First-principles data

Calculations on the band of the Si-O stretch of OH bonded to Si (mixed with the motion of the slab's own bonds; bend of OH bonded to Si; the higher in wavenumber of 2 such; 2 modes per cell) at the reacting site after the step O-HfBr3* + H2O → O-HfBr2(OH)* + HBr (earlier: HfBr4 binds at O-H and loses Br as HBr) on α-cristobalite SiO2(101) with 4.9 single silanols per nm² (1.6 nm² cell) with rev-vdW-DF2 (remark: the product may have lower forms) yield a mean internuclear distance r of the bonds taking part in the stretch of 1.644 Å.